{"formula": "Cl-doped Σ13 (510)[001] symmetric tilt GB in fcc Cu", "case": "Cu-site substitution, solute areal density 1.02 nm⁻²", "xc": "PBEsol + Landauer transport", "remark": "the same calculation in r2SCAN missed its lab check on pure metals' clean boundaries; may not be converged", "solute contribution to the specific grain boundary resistance [fΩ m²]": 0.132, "RA [fΩ m²]": 0.244, "R̄ [%]": 21.6, "area-normalized Landauer conductance [×10¹⁵ S/m²]": 0.8871}